Simulation summary

monoclinic InGaZnO4 in P2/m, N_O–N_O, q = -1, S = 1/2, roughly C1 symmetry, O position (first shell 2 Ga + 2 Zn, d_avg = 2.03 Å) plus O position (first shell 2 Ga + 2 Zn, d_avg = 2.03 Å), row-type Ga/Zn arrangement
functional: DD-PBE0 on HSE06 geometries
net spin on all the Ga atoms: -0.01 electrons
net spin on all the In atoms: 0.00 electrons
net spin on all the N atoms: 0.84 electrons
net spin on all the O atoms: 0.14 electrons
net spin on all the Zn atoms: 0.03 electrons

clean anatase TiO2(101), surface O atom (bonded to 2 Ti, and to C of the adsorbate; 0.2 Å above the adsorbate-free surface's top heavy atom) beside intact adsorbed hexafluoroacetylacetone (enol), surface concentration Γ = 0.86 nm⁻²
functional: r2SCAN on r2SCAN+rVV10 geometries
remark: at best metastable, as a reacted form is lower
Bader charge of O (ground state): -1.18 e
Bader charge of O (with the core hole, counting its charge): -0.73 e

the transition state of the gas-phase oxidative addition RuCl4 + HI → RuHCl4I, triplet path
functional: ωB97X-D3(BJ)
remark: spin-contaminated
I-H distance (breaking bond): 2.51 Å
I-H Mayer bond order (breaking bond): 0.06
Ru-I distance (forming bond): 3.23 Å
Ru-I Mayer bond order (forming bond): 0.30
Ru-H distance (forming bond): 1.56 Å
Ru-H Mayer bond order (forming bond): 0.81

the product complex of the gas-phase silylation ZrF4 + SiH2Cl2 → Zr(SiHCl2)F3 + HF, singlet
functional: ωB97X-D3(BJ)
H-F distance (bond that the reaction forms): 0.98 Å
H-F Mayer bond order (bond that the reaction forms): 0.78

bare Au(111), ordered monolayer of the sulfonic acid C10H5F17O3S (R-SO3H → RSO3* + ½ H2, R = 1H,1H,2H,2H-perfluorodecyl), 2.29 molecules per nm², 1 per cell
functional: r2SCAN+rVV10 on rev-vdW-DF2 geometries
remark: this kind of calculation missed its lab check; such changes were mostly too negative; without the herringbone reconstruction
change in work function on coating: -0.39 eV

Rh(CH2CHCH2)(CH2CHCH) adsorbed on (110)-oriented, Al/Rh-terminated RhAl after predeposition of 11.9 Al atoms per nm², cell cross-section 1.01 nm^2
functional: rev-vdW-DF2
shortest bond from adsorbate Rh to surface Al: 2.42 Å
shortest bond from adsorbate C to surface Al: 2.00 Å
longest Rh-C bond length within the adsorbate: 2.31 Å
longest C-C bond length within the adsorbate: 1.50 Å

Ru(0001), with a quarter layer of O in hcp hollows (2×2), band of the C-H stretch of CH2 bonded to C and Ru (the higher in wavenumber of 2 such; one mode per cell) at the reacting site after the step Pt(MeCp)Me3 → C9H15Pt* + H* (Pt(MeCp)Me3 dissociates at a C-H bond of the ring's methyl), supercell cross-section 1.0 nm²
functional: DFT (PBEsol)
remark: not checked against measurements; the product may have lower forms
infrared intensity (per cell, field normal to the surface): 4.0 km/mol

sinoite (Si2N2O), P_Si–C_N, charge +1, C1 symmetry, atom: the defect's C, with 1 P and 2 Si as neighbours
functional: HSE06 at r2SCAN's lattice
single-atom (Einstein) wavenumber (stiffest axis, with all other atoms held): 955 cm-1

hexagonal NbSi2 in P6222, V_Si–B complex, B with 7 Si and 5 Nb neighbors, incl. vacancy formation, μ_B from α-rhombohedral B, μ_Si from pure Si
functional: r2SCAN+rVV10 on rescaled r2SCAN geometries
remark: not checked against measurements
solution energy (without zero-point energy): 1.68 eV

substitutional Zr on the Ta site 0.6 Å below the N-terminated ε-TaN(10-11) surface
functional: r2SCAN+rVV10 on rescaled rev-vdW-DF2 geometries
remark: the same calculation in rev-vdW-DF2 missed its lab check on pure metals
substitution energy (Zr taken from solid Zr, Ta returned to solid Ta): -1.58 eV
segregation energy (from the like site 3.7 Å deep, negative if this site is favored): -0.43 eV

amorphous In-Ga-Zn oxide (In:Ga:Zn = 1:1:4), Zn atom (bonded to 4 O; 3.05 Å from the defect) at an O vacancy with one H 3.8 Å away (charge -1; as H on metal; the missing O was bonded to 1 In, 1 Ga and 2 Zn; the metals nearest to the vacant site are Zn at 1.6 Å, In at 1.6 Å, Zn at 2.1 Å, Zn at 2.4 Å and Ga at 2.9 Å)
functional: DFT (r2SCAN)
remark: not checked against measurements; a learned potential made the glass; it may ionize in a larger cell; metals trap two of the electrons, and in HSE06 such forms are almost never as stable as charge +1; without the cell's charged background, about 0.2 eV higher per unit of positive charge; with the core hole its sign may differ
initial-state Zn 1s binding-energy shift (relative to its element's mean in the defect-free film): 0.16 eV
initial-state Zn 1s binding-energy shift (relative to the same atom without the defect): -0.15 eV

GeS2 (amorphous), reaction S-S + H2O → S-OH + H-S of one molecule with one S-S bond, averaged over 3 representative bonds
functional: PBE0-D3(BJ) on r2SCAN+rVV10 geometries
remark: barely checked against measurements; a learned potential made the glass; probably about 0.2 eV too low, to judge by coupled cluster on molecules; many such bonds gave no path
transition-state energy (relative to the free gas and the empty glass): 2.79 eV
activation barrier (from the molecule's lowest state beside the bond): 3.09 eV

Hf in P63/mmc, dissolved Ag
functional: RPBE on r2SCAN geometries
remark: the same calculation in r2SCAN missed its lab check; this route is in doubt
equilibrium activation energy of diffusion as an interstitial, from its most stable site: 3.25 eV

one neon atom on suspended monolayer 1H-WSe2 with a single top-side selenium vacancy
functional: r2SCAN+rVV10
remark: r2SCAN+rVV10 missed its lab check on the few such cases measured
adsorption energy (in its physisorption well on the upper side, negative if bound): -0.089 eV

otherwise H-covered Ge(110), reaction AsH2* + H* → AsH* + H2(g) (elimination from an adsorbed fragment; the group's H leaves with the other site's H) at two bonded surface atoms (Ge-AsH2 and Ge-H), 1.36 nm² cell
functional: HSE06-D3(BJ)//r2SCAN+rVV10
remark: not checked against measurements
activation barrier: 1.81 eV
overall barrier (largest rise from any state to a later one, desorption included): 1.81 eV

amorphous 3:2:1 indium-gallium-zinc oxide, O atom (neighbours Ga at 1.80 Å (which has 4 O), Ga at 1.89 Å (3 O), Zn at 1.94 Å (4 O); 3.0 Å from the defect) at an O vacancy (charge 0; the missing O was bonded to 1 In, 1 Ga and 1 Zn; nearest metals Zn at 1.5 Å, Ga at 1.7 Å, In at 2.5 Å, In at 3.1 Å and Ga at 3.4 Å)
functional: DFT (r2SCAN)
remark: such values missed their lab check; a learned potential made the glass
quadrupole coupling C_Q of ¹⁷O: 5.20 MHz
field-gradient asymmetry η: 0.33

aqueous conversion of [Ce(C4H4O6)(OH)(H2O)4]⁺ (dodecahedral, singlet, ligand bound by 1 alcohol OH and 2 carboxyl O, protonated at alcohol O and coordinated alcohol O) to [Ce(C4H4O6)(OH)(H2O)5]⁺ (dodecahedral, singlet, ligand bound by 1 alcohol O and 1 carboxyl O, protonated at alcohol O and carboxyl O), balanced by liquid water; ligand, in any protonation state: L-tartrate
functional: r2SCAN-D4/SMD//B3LYP-D4 with no outer waters
remark: not checked against measurements
standard Gibbs energy change at 25 °C: 9.0 kJ/mol

bare Si(100), with buckled dimers (p(2×2)), N atom (bonded to 2 C and Ta, and to Si of the surface; N-C 1.49 to 1.50 Å, N-Ta 2.18 Å, N-surface Si 2.00 Å) of intact adsorbed Ta(NMe2)5, coverage 0.85 per nm²
functional: r2SCAN ΔSCF on r2SCAN+rVV10 geometries
remark: not checked against measurements; partly dissociated, with a bond stretched by over 18%; at best metastable, as a reacted form is lower
core-level N 1s binding-energy shift (relative to N bonded to 2 C and Ta in gaseous Ta(NMe2)5, a mean over 5 such atoms): 2.60 eV
initial-state part of the N 1s shift (relative to N bonded to 2 C and Ta in gaseous Ta(NMe2)5, a mean over 5 such atoms): 4.31 eV
final-state (screening) part of the N 1s shift (relative to N bonded to 2 C and Ta in gaseous Ta(NMe2)5, a mean over 5 such atoms): -1.71 eV

CH2CHCHCH2* → CH2CHCCH2* + H* on Rh(211) already carrying 5.6 × 10¹⁴ O adatoms/cm², cell cross-section 1.07 nm^2
functional: harmonic transition-state theory on r2SCAN+rVV10//rev-vdW-DF2
remark: the same calculation in rev-vdW-DF2 missed its lab check on clean surfaces' barriers; the layer rearranges into a higher form than its reference, and a lower one may exist; the search may have missed a lower arrangement of the layer; any barrier to entering the layer is left out; the slab's lower magnetic state isn't used
log10 of the reaction probability per collision from the gas (300 °C, if the layer doesn't block it): 0.0

Si2H6(ads) → SiH3SiH2(ads) + H(ads) on Ir(211) with 1.6 nm⁻² of preadsorbed hexafluoroacetylacetonate, 1.82 nm² cell, hfac: hexafluoroacetylacetonate
functional: harmonic transition-state theory on rev-vdW-DF2
remark: this method missed its lab check on clean surfaces' barriers; it may split as it lands
log10 of the forward rate constant in s⁻¹ (200 °C): 9.2
log10 of the forward rate constant in s⁻¹ (300 °C): 9.5
log10 of the forward rate constant in s⁻¹ (400 °C): 9.7

hexagonal Ti3SiC2 in P63/mmc, Ta_Ti, lowest-energy inequivalent site
functional: optB86b-vdW on r2SCAN geometries
remark: not checked against measurements
solution energy (against bulk Ta and bulk Ti): 0.13 eV

aqueous Si(OH)-CH2 at a corner of the cage Si4(CH2)6, whose other corners bear H, starting species, no attack yet on the dash-marked bond
functional: ωB97M-V/SMD//B3LYP-D4
Si-C Wiberg bond order (bond to the leaving group): 0.82
intrinsic atomic orbital charge on the central Si: 1.58 e
intrinsic atomic orbital charge on the leaving C: -1.10 e
HOMO energy: -9.589 eV
LUMO energy (may be a diffuse state): 0.793 eV

Ti in P63/mmc, interstitial Ar, most stable site, Ar next to 6 Ti
functional: DFT (r2SCAN)
remark: rough, from a coarse k-mesh
relaxation volume: 20.4 Å³

NbN(100) from a bare start, with 10.3 N per nm² substituted, each by 3 F, 0.78 nm^2 surface supercell
functional: rev-vdW-DF2//r2SCAN+rVV10
remark: a rebuilt layer, which a real surface needn't reach; the slab may be too thin
work function: 6.30 eV
change in work function from the unmodified surface: 2.74 eV

SiHCl3* → SiCl3* + H* step on Ni/Si-terminated NiSi(111) carrying 1.9 preadsorbed acetylacetonate (acac) ligands per nm², 1.54 nm² cell, acac: acetylacetonate
functional: optB88-vdW//rev-vdW-DF2
remark: the same calculation in rev-vdW-DF2 missed its lab check on clean surfaces' barriers
activation barrier from the adsorbed reactant: 0.51 eV
energy of the transition state relative to the gas-phase reactant: -0.14 eV

wurtzite AlN in P63mc, N_i–Zr_Al, charge 0, Cs symmetry, local vibrational mode: the only one
functional: DFT (r2SCAN)
isotope shift of the harmonic wavenumber (¹⁵N in place of ¹⁴N at the defect's N): -16.3 cm-1
isotope shift of the harmonic wavenumber (¹⁵N in place of ¹⁴N at an N 1.48 Å from the defect's N): -16.9 cm-1

gaseous MnCp(CO)2(OH2), name: aquadicarbonyl(cyclopentadienyl)manganese
functional: ωB97X-D3(BJ)
zero-point energy: 3.489 eV

bare m-HfO2(-111), band of the Hf-N stretch of N bonded to two C and Hf (mixed with the torsion of CH3 bonded to N; one mode per cell) at the reacting site after the step SiMe2(NMe2)2 → SiMe2(NMe2)* + NMe2*, supercell cross-section 1.3 nm²
functional: DFT (PBEsol)
remark: the product may have lower forms
mean length of the stretching bonds: 2.080 Å

the first transition state in the aqueous oxidation of the Si-Ge bond of Si(OH)3-GeH3 (a cluster model of SiGe) by H2O2 with NH3, 3 further explicit waters, etchant at 1 mol/L, its parts already together, multistep oxidation; at this point: Si-O forms
functional: B3LYP-D4/C-PCM
Si-Ge distance (bond to the leaving group): 2.387 Å
magnitude of the imaginary frequency: 148 cm-1
Si-O distance (forming bond): 2.372 Å
angle between the forming bond and the bond to the leaving group: 77 degrees

the gas-phase ligand exchange BBr3 + SiH(CH3)3 → BHBr2 + SiBr(CH3)3
functional: ωB97X-D3(BJ)
activation entropy at 298 K and 1 bar (from separated reactants, singlet path): -163.9 J/(mol K)
zero-point contribution to the activation enthalpy (from separated reactants, singlet path): 7.6 kJ/mol

HF-exposed α-quartz SiO2(0001), 9.7 F nm⁻², with 4.2 HF nm⁻² adsorbed, 1.44 nm^2 surface supercell
functional: r2SCAN+rVV10
remark: a rebuilt layer, which a real surface needn't reach; from a provisional projection
mean ICOHP of the intact back bonds to O before the modification (surface Si bonded to 1 F of the added atoms): -9.14 eV
mean ICOHP of the intact back bonds to O after the modification (surface Si bonded to 1 F of the added atoms): -9.27 eV

lutetium-doped ZrO2, antipolar orthorhombic phase (Pbca), 6.25% of cation sites doped, 1.56% of oxygen sites vacant as compensation, 0% biaxial strain relative to the polar phase's (001) plane, lowest-energy orientation for this phase, one Zr30Lu2O63 SQS cell
functional: r2SCAN+rVV10
mean Bader charge of Lu: 2.20 e
mean Bader charge of Zr: 2.69 e
mean Bader charge of O: -1.35 e